Simulation summary

| formula | space group | system | functional | average nearest-neighbor distance ⟨d_NN⟩ [Å] | mean distance between the arsenic site and the 4 closest atoms [Å] |
|---|---|---|---|---|---|
| Ga₃Al₂N₂As₃ | #160 | on the lattice of Ga3Al2N2P3 | DFT (r2SCAN) | 2.099 | 2.318 |